Simulation summary

Within RPBE, lanthanum at the [1$\bar{1}$0] tilt Σ3 (111) symmetric coincidence-site-lattice grain boundary in BCC Mo (one solute atom per 0.69 nm²) (remark: the same calculation in r2SCAN missed its lab check) is found to have a min E$_{seg}$ vs. substitutional solute in bulk Mo (E$_{seg}$ < 0: segregation favored) of -1.90 eV.